DFT results

[r²SCAN molecular dynamics] HfO2 (hafnia), recoiling O atom, baddeleyite-type monoclinic cell, a < b < c, β = 99°, recoil atom bonded to 3 Hf, 192-atom supercell at 0 K, PKA direction [0.56 1 0.7], 55° off the direction to a bonded neighbour, impact parameter 0.8 Å to the O atom 2.7 Å ahead, single trajectory, PKA energy 35.7 eV: E_pot(t = 313.09 fs) − E_pot(perfect crystal) = 16.05 eV, E_pot(t = 470.59 fs) − E_pot(perfect crystal) = 12.64 eV